Calculated properties

Formula & Space group & System & Theory & Result \\
\hline
Ga2SiS & I-42d & - & r2SCANh, of the electrons alone, at long wavelengths & linear birefringence 0.107; index of refraction 3.090 \\
Zr$_3$GeN$_2$ & P6$_3$/mmc & - & r2SCAN & ρ$_{ph}$(300 K) along the best-conducting direction (r2SCAN, SOC-corrected where applicable) 36.25 μΩ cm \\
Y2PbTe & R-3m & - & r2SCAN+rVV10 & ΔH$_f$ -1.2 eV atom⁻¹ \\
Ca$_2$Sn$_3$O$_8$ & C2/m & - & r2SCAN & electronic contribution to the dielectric constant 3.44; wavenumber of the lowest optical phonon at the Γ point 121 1/cm; max. Gamma-point phonon frequency (incl. LO/TO splitting) 661 1/cm; mean wavenumber of the polar vibrational modes 308 1/cm \\
MnTeO4 & P2/c & - & r2SCAN+U & magnetic moment 0.0 Bohr magnetons per atom \\
Sr$_5$Al$_5$Si (10$\bar{1}$0) surface & P$\bar{6}$m2 & - & r2SCAN & surface formation energy 0.7 J/m^2 \\
HfTi$_2$C$_3$ & P$\bar{3}$m1 & spin-orbit: if heavy & the bands' velocities (r2SCAN, with PBEsol's spin-orbit correction) & plasma energy ħω_p (r2SCAN) 3.68 eV \\
SiSe & Pnma & - & AMSET without the carriers' screening of phonons (r2SCAN's bands fitted to HSE06's, with spin-orbit coupling) & μ$_n$ at 300 K from AMSET 287 cm² V⁻¹ s⁻¹; AMSET-calculated power factor (PF) at 300 K, maximised over electron concentration 20.3 μW/(cm K²); AMSET-predicted Seebeck coefficient α at 300 K for 10¹⁹ cm⁻³ electron doping -253 uV/K; ZT at optimal n-type doping (T = 300 K, assumed κ$_L$) 0.47; AMSET electron mobility along the second-best axis at 300 K 317 cm² V⁻¹ s⁻¹; inverse electron lifetime due to polar phonons in the impurity-free crystal at 300 K 14.8 per ps \\